Calculated properties

crystal  space group  case  functional  remark  result
Y4As3Te  P63/mmc, No. 194  selenium dopant on a tellurium site (Se_{Te}), sublattice concentration 1/6  BEEF-vdW  -  N(E) within ~0.4 eV of E_F 0.261 states/eV per atom
TiMo2GaC2  P63/mmc, No. 194  neutral gallium-on-titanium antisite defect (Ga_{Ti}), supercell of 48 atoms  r2SCAN+SOC  -  N(E) within ~0.4 eV of E_F 0.424 states/eV per atom
SrPtSi  P4/nmm  -  optPBE-vdW  -  N(E) within ~0.4 eV of E_F 0.613 states/eV per atom
Y2Pt4Ge3Si  P-4m2, No. 115  neutral hydrogen in an interstitial position (H_{i}), supercell of 30 atoms  N12  -  N(E) within ~0.4 eV of E_F 0.395 states/eV per atom
Nb2C  P-3m1, No. 164  silver dopant on a niobium site (Ag_{Nb}), sublattice concentration 1/18  HSE06  -  N(E) within ~0.4 eV of E_F 0.270 states/eV per atom
Ta5Ru6Ni  Immm, No. 71  -  BEEF-vdW  -  N(E) within ~0.4 eV of E_F 0.693 states/eV per atom
BaAu3Si  I4mm, No. 107  neutral barium self-interstitial (Ba_{i}), supercell of 25 atoms  vdW-DF-C09  -  N(E) within ~0.4 eV of E_F 0.378 states/eV per atom
ZrMo3S7Te  P3m1, No. 156  neutral molybdenum vacancy (V_{Mo}) (site 3 of 3), supercell of 36 atoms  vdW-DF2  -  N(E) within ~0.4 eV of E_F 0.334 states/eV per atom
Hf4NbC5  C2/m  neutral Hf vacancy (site 2 of 2), 30-atom cell  r2SCAN+SOC  -  N(E) within ~0.4 eV of E_F 0.218 states/eV per atom
Ti4GeC2P  P-6m2, No. 187  neutral carbon self-interstitial (C_{i}), supercell of 32 atoms  r2SCAN+D3(BJ)  -  N(E) within ~0.4 eV of E_F 0.340 states/eV per atom
HfV2H4  I41/a, No. 88  nickel dopant on a vanadium site (Ni_{V}), with 12.5% nickel  r²SCAN  -  N(E) within ~0.4 eV of E_F 0.412 states/eV per atom
RuPt14Pd  P4/mmm, No. 123  neutral palladium-on-platinum antisite defect (Pd_{Pt}) (site 5 of 5), supercell of 32 atoms  GAM  -  N(E) within ~0.4 eV of E_F 1.568 states/eV per atom
Ti6PdBi  Pm-3, No. 200  -  PBEsol  -  N(E) within ~0.4 eV of E_F 1.113 states/eV per atom
Zr2NiZn3  P63/mmc, No. 194  tungsten dopant on a zirconium site (W_{Zr}), sublattice concentration 1/12  r2SCAN+SOC  -  N(E) within ~0.4 eV of E_F 0.798 states/eV per atom
Sc4Ru3In  P4/mmm  neutral Ru vacancy (site 2 of 3), 32-atom cell  PBEsol  -  N(E) within ~0.4 eV of E_F 0.500 states/eV per atom
Cu2ZnAlTe4  I-42m, No. 121  neutral aluminum-on-copper antisite defect (Al_{Cu}), supercell of 32 atoms  LDA  -  N(E) within ~0.4 eV of E_F 0.301 states/eV per atom
Sr3Cu4As4  P-3m1, No. 164  -  LDA  -  N(E) within ~0.4 eV of E_F 0.374 states/eV per atom
La2RuPt3As4  P-4m2, No. 115  -  HSE06  -  N(E) within ~0.4 eV of E_F 0.346 states/eV per atom
Nb16CuRh15  I4/mmm  -  HSE06  -  N(E) within ~0.4 eV of E_F 0.700 states/eV per atom
güggenite (MgCu2O3)  -  aluminum dopant on a magnesium site (Al_{Mg}), sublattice concentration 1/8  optPBE-vdW  -  N(E) within ~0.4 eV of E_F 0.410 states/eV per atom
Zr5BN4  I4/m, No. 87  tantalum dopant on a zirconium site (Ta_{Zr}) (next to 1 B and 5 N), sublattice concentration 1/15  PBEsol  -  N(E) within ~0.4 eV of E_F 0.294 states/eV per atom
BaAuAl6  P4/mmm  neutral Au-on-Al antisite (5-fold site), 32-atom cell  HSE06  -  N(E) within ~0.4 eV of E_F 0.227 states/eV per atom
Pt2CuZn  P4/mmm, No. 123  -  HSE03  doubtful: the average over energy may be far from the value at the Fermi level itself, and can even change the other way  N(E) within ~0.4 eV of E_F 0.320 states/eV per atom
MgSc2Zn  P4/mmm, No. 123  neutral magnesium vacancy (V_{Mg}), supercell of 32 atoms  r²SCAN  -  N(E) within ~0.4 eV of E_F 0.896 states/eV per atom
D022 VAl3  -  iron dopant on a vanadium site (Fe_{V}), with 20% iron  SCAN  -  N(E) within ~0.4 eV of E_F 0.273 states/eV per atom; spin polarization ratio near the Fermi energy 4.10 %; total spin moment m_s of the cell 2.083 Bohr magnetons; largest atomic spin magnetic moment 2.356 Bohr magnetons
NbPt2  Immm  Cd substituting for Pt, 1 in 18  optPBE-vdW  -  N(E) within ~0.4 eV of E_F 0.562 states/eV per atom
Ti4Nb3  P21/m, No. 11  neutral niobium vacancy (V_{Nb}) (site 1 of 3), supercell of 28 atoms  PBEsol  -  N(E) within ~0.4 eV of E_F 1.510 states/eV per atom
NbSi2  P3112, No. 151  -  PBEsol  -  N(E) within ~0.4 eV of E_F 0.327 states/eV per atom
Ti2Pt2NiCuAl2  P-4m2, No. 115  manganese dopant on a copper site (Mn_{Cu}), sublattice concentration 1/4  PBEsol  -  N(E) within ~0.4 eV of E_F 0.587 states/eV per atom
NbW3Se7Te  P3m1  I substituting for Se (site 4 of 7), 1 in 21  TM  -  N(E) within ~0.4 eV of E_F 0.216 states/eV per atom
Ti5Se4  I4/m, No. 87  sodium dopant on a titanium site (Na_{Ti}) (7-fold site), with 20% sodium  PBEsol  -  N(E) within ~0.4 eV of E_F 0.794 states/eV per atom
Y4SiPTe2  P2/m, No. 10  neutral phosphorus-on-silicon antisite defect (P_{Si}), supercell of 32 atoms  HISS  -  N(E) within ~0.4 eV of E_F 0.264 states/eV per atom